{"formula": "R-3c LaAlO3(01-12) on Pnna GeAsSe(001)", "xc": "r2SCAN+rVV10", "interface dipole [eV]": -0.625}
{"formula": "Fm-3m SrF2(110) on Fd-3m ZnGa2O4(100), fit 2", "xc": "r2SCAN+rVV10", "interface dipole [eV]": -2.23}